Computed values

With r2SCAN, we obtain for a Ga atom (bonded to 4 O; 3.34 Å from the defect) at interstitial H (charge -1; as H on metal; nearest metals Zn at 1.6 Å, In at 2.0 Å, Ga at 2.9 Å, Ga at 3.1 Å and In at 3.3 Å) in underdense amorphous InGaZnO4 of density 5.24 g/cm³ (remark: not checked against measurements; a learned potential made the glass; usually not the lowest form at this charge; without the cell's charged background, about 0.2 eV higher per unit of positive charge; with the core hole its sign may differ) an initial-state Ga 1s core-level shift (CLS) from the mean Ga binding energy in the defect-free film of 0.12 eV and an initial-state chemical shift of the Ga 1s XPS binding energy from the same atom's defect-free value of -0.06 eV.